tetragonal MgPt2In(100) [No. 139], 4.2 Å slab; PET-OMat-S (machine-learned potential); surface energy σ 1.0 J/m2
tetragonal HfTi3Pd2 [No. 99], neutral hafnium on the titanium site (site 1 of 3), 24-atom supercell, referenced to the pure elements; r²SCAN; ΔEf 0.1 eV